Q: What does r2SCAN molecular dynamics give for the recoil ejection of GeF from the surface of clean Ge(100)-p(2×2) buckled-dimer surface after addition of 12.5 F atoms per nm² (5.754 eV outward normal kick, whole GeF moiety, anchored by 2 Ge-Ge and 2 Ge-F back-bonds, Ge 1.73 Å below the highest atom, 1.28 nm² cell, 0 K, 1 trajectory)?
A: The kinetic energy of GeF along the surface normal at t = 147.75 fs is 1.59 eV and the kinetic energy of GeF along the surface normal at t = 177.17 fs is 1.37 eV.